{"compound": "ZrIrGa5", "space_group": "P4/mmm", "system": "Li substituting for Ga (12-fold site), 1 in 20", "method": "DFT-r2SCAN", "a-axis lattice constant [Å]": 4.216, "c-axis length [Å]": 6.677, "⟨d⟩ from the doped site to its 12 NNs [Å]": 2.884, "per-atom volume change ΔV/V_0 [%]": -0.618}
{"compound": "In₆P₂As₃Sb", "space_group": "P3m1", "method": "DFT-r2SCAN", "a-axis lattice constant [Å]": 3.969, "c-axis length [Å]": 20.31}
{"compound": "In₃GaN₂As₂", "space_group": "Amm2", "method": "DFT-r2SCAN", "a-axis lattice constant [Å]": 3.781, "unit cell dimension b [Å]": 7.780, "c-axis length [Å]": 10.91}
{"compound": "Mg2Cd3Se4Te", "space_group": "Cm", "method": "DFT-PBEsol", "a-axis lattice constant [Å]": 7.498, "unit cell dimension b [Å]": 4.337, "c-axis length [Å]": 17.86, "theoretical density [g/cm3]": 4.789, "mean distance to the closest neighbouring atom [Å]": 2.627, "average distance from Cd to its 4 nearest neighbors [Å]": 2.645}
{"compound": "ScIn₂GaN₄", "space_group": "R3m", "system": "Mg at the In position (site 2 of 2), 1 in 8", "method": "DFT-r2SCAN", "a-axis lattice constant [Å]": 3.183, "c-axis length [Å]": 31.06, "⟨d⟩ from the doped site to its 6 NNs [Å]": 2.277, "per-atom volume change ΔV/V_0 [%]": -1.152}
{"compound": "ScInGaN₃", "space_group": "Cc", "system": "Ti at the Sc position, 1 in 6", "method": "DFT-r2SCAN", "a-axis lattice constant [Å]": 10.26, "unit cell dimension b [Å]": 5.912, "c-axis length [Å]": 5.393, "⟨d⟩ from the doped site to its 4 NNs [Å]": 1.954, "per-atom volume change ΔV/V_0 [%]": -0.140}
{"compound": "CaCu₂Al₂", "space_group": "I4/mmm", "method": "DFT-r2SCAN", "a-axis lattice constant [Å]": 4.175, "c-axis length [Å]": 20.43}
{"compound": "SiTe", "space_group": "Cmc2₁", "method": "rVV10", "a-axis lattice constant [Å]": 3.917, "unit cell dimension b [Å]": 14.53, "c-axis length [Å]": 4.108, "theoretical density [g/cm3]": 4.422, "mean distance to the closest neighbouring atom [Å]": 2.488, "average distance from Si to its 4 nearest neighbors [Å]": 2.488}
{"compound": "Ru6CoCuAl8", "space_group": "P4/mmm", "method": "DFT-PBEsol", "a-axis lattice constant [Å]": 4.170, "c-axis length [Å]": 11.89}
{"compound": "Nb₂CuCS₂", "space_group": "P3m1", "method": "DFT-r2SCAN", "a-axis lattice constant [Å]": 3.362, "c-axis length [Å]": 9.003}
{"compound": "rock-salt NbC", "system": "Pb at the Nb position, 1 in 16", "method": "DFT-r2SCAN", "a-axis lattice constant [Å]": 4.522, "⟨d⟩ from the doped site to its 6 NNs [Å]": 2.355, "per-atom volume change ΔV/V_0 [%]": 2.741}
{"compound": "FeNi₅", "space_group": "P2/m", "method": "DFT-r2SCAN", "a-axis lattice constant [Å]": 3.507, "unit cell dimension b [Å]": 3.513, "c-axis length [Å]": 5.507, "theoretical density [g/cm3]": 9.018, "mean distance to the closest neighbouring atom [Å]": 2.457, "average distance from Fe to its 12 nearest neighbors [Å]": 2.473}